Simulation summary

Calculations on W₂Fe₃Co (R3̄m, rhombohedral) with r²SCAN yield a shear elastic modulus of 98 GPa and a Young modulus of 240 GPa. Calculations on Ca₂Al₅F₁₉ (C2/m, monoclinic) with HSE06 yield a computed lowest direct bandgap of 9.35 eV. With r2SCAN+rVV10, we obtain for NiFeAl₂S₅ (R3m, rhombohedral) a mean atomic volume of 18.4 Å³ per atom. With r²SCAN, we obtain for Zn₅Cr₂N₇(101) (Cc, monoclinic) a specific surface energy of 1.31 J m⁻². With r²SCAN, we obtain for K₂CdSn (Cmcm, orthorhombic) a mean atomic volume of 37.9 Å³ per atom. Calculations on Li₂NiGeO₄ (Imma, orthorhombic) with HSE06 yield a HSE06 mean altermagnetic band splitting of 0.059 eV. Calculations on V₄Fe₈Ga₃Si (Pm3̄m, cubic) with r²SCAN yield a bulk modulus B0 of 158 GPa. With r²SCAN, we obtain for the (100) surface of K2CuBi (Cmcm) an IP of 1.88 eV. Calculations on BaMgGeTe₄ (I4̄, tetragonal) with r2SCAN+rVV10 yield a mean atomic volume of 36.0 Å³ per atom. Calculations on Cu2FeF6 (P21) with r2SCAN+U yield a crystal density of 4.68 g/cm3 and an energy relative to the most stable decomposition products of 20 meV atom⁻¹. Calculations on Au₂HfS₃ (P2₁/m, monoclinic) with r2SCAN+rVV10 yield a mean atomic volume of 21.5 Å³ per atom. With PBEsol, we obtain for Li₂Fe₃Pd₃Al₈ (Pm3̄m, cubic) a largest site-resolved magnetic moment of 1.11 μ_B, a saturation magnetic polarisation Js of 0.04 T, an absolute spin polarisation at the Fermi level of 9 % and an energy advantage of parallel spin alignment over the best alternative arrangement of -17 meV per magnetic atom. Calculations on Lu₂Cr₇N₉ (C2/m, monoclinic) with HSE06 yield a largest site-resolved magnetic moment of 2.53 μ_B, a saturation magnetic polarisation Js of 0.00 T and an energy advantage of parallel spin alignment over the best alternative arrangement of -135 meV per magnetic atom. Calculations on V₅SiO₁₂ (P2/m, monoclinic) with r2SCAN+U yield a magnetic moment of 0.00 μB per atom. Calculations on Ag₁₀W₃O₁₄ (P2, monoclinic) with r²SCAN yield a mean atomic volume of 15.3 Å³ per atom. With r2SCAN+rVV10, we obtain for Ag2ScSbO5 (C2) a mean atomic volume of 14.9 Å³ per atom. Calculations on LiLaSe2 (R-3m) with HSEsol yield a computed lowest direct bandgap of 3.11 eV, a computed electronic band gap Eg with SOC included of 2.20 eV, a crystal density of 5.03 g/cm3 and an energy relative to the most stable decomposition products of 45 meV atom⁻¹. With r²SCAN, we obtain for Ta₅Ge (I4̄, tetragonal) a mean atomic volume of 17.9 Å³ per atom. With r2SCAN+rVV10, we obtain for SnNbF₆ (R3̄, rhombohedral) an E_form of -2.94 eV atom⁻¹. Calculations on Zn5Te3Se2 (P1) with r2SCAN+rVV10 yield a mean atomic volume of 25.7 Å³ per atom. Calculations on B3AsP2 (Imm2) with r2SCAN+rVV10 yield a crystal density of 3.83 g/cm3, an energy relative to the most stable decomposition products of 10 meV atom⁻¹ and a cohesive energy (E_coh) of 5.21 eV atom⁻¹. With r2SCAN+rVV10, we obtain for NiAuNO₅ (P1̄, triclinic) a mean atomic volume of 12.2 Å³ per atom. With LAK, we obtain for RbK₃Si₄ (P4̄3n, cubic) a mean atomic volume of 31.9 Å³ per atom. Calculations on CuSiO₃ (Pmma, orthorhombic) with r2SCAN+U+rVV10 yield a shear elastic modulus of 32 GPa and a Young modulus of 82 GPa.